Simulation summary

## (0001) face of bare cobalt, ordered monolayer of the phosphonic acid C4H11O3P (R-PO(OH)2 → RPO3H* + ½ H2, R = butyl), 3.17 molecules per nm², 1 per cell
optB88-vdW on rev-vdW-DF2 geometries results
remark: this kind of calculation missed its lab check; such changes were mostly too negative; noisy by about 0.05 eV
Φ_coated − Φ_uncoated: -1.91 eV

## Si(111) surface whose outermost atoms are each bonded to one terminal H, ordered monolayer of the alkyne C8H6 (Si-H* + R-C≡CH → Si-CH=CHR*, R = phenyl), 5.21 molecules per nm², 2 per cell
BEEF-vdW on rev-vdW-DF2 geometries results
remark: this kind of calculation missed its lab check; such changes were mostly too negative
work function shift ΔΦ on coating (vacuum-level step, excluding band bending): -1.17 eV

## bare monoclinic WO3(001), ordered monolayer of the carboxylic acid C13H10O2 (R-COOH → RCOO* + H*, R = biphenyl-4-yl, H* on a surface anion), 3.69 molecules per nm², 2 per cell
r²SCAN+rVV10 on rev-vdW-DF2 geometries results
remark: this kind of calculation missed its lab check; such changes were mostly too negative; protons moved, so the layer isn't quite the equation's product
work function shift ΔΦ on coating (vacuum-level step, excluding band bending): -2.34 eV

## (110) face of bare molybdenum, ordered monolayer of the phosphonic acid C6H7O3P (R-PO(OH)2 → RPO3* + H2, R = phenyl), 3.58 molecules per nm², 1 per cell
rev-vdW-DF2 results
remark: this kind of calculation missed its lab check; such changes were mostly too negative
Φ_coated − Φ_uncoated: -2.01 eV

## (111) face of bare copper, ordered monolayer of the thiol C6H5F9S (R-SH → RS* + ½ H2, R = 1H,1H,2H,2H-perfluorohexyl), 3.04 molecules per nm², 1 per cell
rev-vdW-DF2 results
remark: this kind of calculation missed its lab check; without the metal adatoms that real thiolates bind; such changes were mostly too negative
Φ_coated − Φ_uncoated: 0.00 eV

## (111) face of bare silver, ordered monolayer of the carboxylic acid C19H38O2 (R-COOH → RCOO* + ½ H2, R = octadecyl), 4.63 molecules per nm², 1 per cell
r²SCAN+rVV10 on rev-vdW-DF2 geometries results
remark: this kind of calculation missed its lab check; such changes were mostly too negative
Φ_coated − Φ_uncoated: -0.41 eV

## bare (001) surface of the monoclinic polymorph of HfO2, ordered monolayer of the thiol C11H24S (R-SH → RS* + H*, R = undecyl, H* on a surface anion), 2.53 molecules per nm², 2 per cell
optB88-vdW on rev-vdW-DF2 geometries results
remark: this kind of calculation missed its lab check; such changes were mostly too negative; includes a rearrangement of the surface
work function shift ΔΦ on coating (vacuum-level step, excluding band bending): -0.52 eV

## bare (-111) surface of the monoclinic polymorph of ZrO2, ordered monolayer of the carboxylic acid C3H6O2 (R-COOH → RCOO* + H*, R = ethyl, H* on a surface anion), 2.25 molecules per nm², 1 per cell
BEEF-vdW on rev-vdW-DF2 geometries results
remark: this kind of calculation missed its lab check; such changes were mostly too negative
work function shift ΔΦ on coating (vacuum-level step, excluding band bending): -1.38 eV

## OH-terminated α-quartz SiO2(0001) with 9.7 geminal OH groups per nm², ordered monolayer of the aminosilane C16H21NSi (O-H* + R-SiMe2(NMe2) → O-SiMe2R* + HNMe2, R = biphenyl-4-yl), 3.25 molecules per nm², 2 per cell
r²SCAN+rVV10 on rev-vdW-DF2 geometries results
remark: this kind of calculation missed its lab check; such changes were mostly too negative
work function shift ΔΦ on coating (vacuum-level step, excluding band bending): -1.58 eV

## (111) face of bare platinum, ordered monolayer of the thiol C4H10S (R-SH → RS* + ½ H2, R = butyl), 5 molecules per nm², 1 per cell
r²SCAN+rVV10 on rev-vdW-DF2 geometries results
remark: this kind of calculation missed its lab check; such changes were mostly too negative
Φ_coated − Φ_uncoated: -2.32 eV

## (111) face of bare gold, ordered monolayer of the thiol C4H10S (R-SH → RS* + ½ H2, R = butyl), 4.58 molecules per nm², 1 per cell
BEEF-vdW on rev-vdW-DF2 geometries results
remark: this kind of calculation missed its lab check; without the metal adatoms that real thiolates bind; such changes were mostly too negative; without the herringbone reconstruction
Φ_coated − Φ_uncoated: -1.26 eV

## bare α-Al2O3(0001), ordered monolayer of the thiol C12H10S (R-SH → RS* + H*, R = biphenyl-4-yl, H* on a surface anion), 2.56 molecules per nm², 1 per cell
BEEF-vdW on rev-vdW-DF2 geometries results
remark: this kind of calculation missed its lab check; such changes were mostly too negative
work function shift ΔΦ on coating (vacuum-level step, excluding band bending): -0.52 eV

## (110) face of bare tungsten, ordered monolayer of the phosphonic acid C8H19O3P (R-PO(OH)2 → RPO3* + H2, R = octyl), 4.04 molecules per nm², 2 per cell
BEEF-vdW on rev-vdW-DF2 geometries results
remark: this kind of calculation missed its lab check; such changes were mostly too negative
Φ_coated − Φ_uncoated: -1.53 eV

## bare rutile TiO2(110), ordered monolayer of the phosphonic acid C12H27O3P (R-PO(OH)2 → RPO3H* + H*, R = dodecyl, H* on a surface anion), 2.61 molecules per nm², 1 per cell
r²SCAN+rVV10 on rev-vdW-DF2 geometries results
remark: this kind of calculation missed its lab check; sensitive to the slab's thickness; such changes were mostly too negative
work function shift ΔΦ on coating (vacuum-level step, excluding band bending): -1.17 eV

## (0001) face of bare ruthenium, ordered monolayer of the thiol C12H10S (R-SH → RS* + ½ H2, R = biphenyl-4-yl), 3.97 molecules per nm², 2 per cell
rev-vdW-DF2 results
remark: this kind of calculation missed its lab check; such changes were mostly too negative
Φ_coated − Φ_uncoated: -1.87 eV

## bare Cu2O(111), ordered monolayer of the phosphonic acid C2H7O3P (R-PO(OH)2 → RPO3H* + H*, R = ethyl, H* on a surface anion), 3.23 molecules per nm², 1 per cell
rev-vdW-DF2 results
remark: this kind of calculation missed its lab check; such changes were mostly too negative; a non-stoichiometric surface may be more stable; includes a rearrangement of the surface
work function shift ΔΦ on coating (vacuum-level step, excluding band bending): -1.01 eV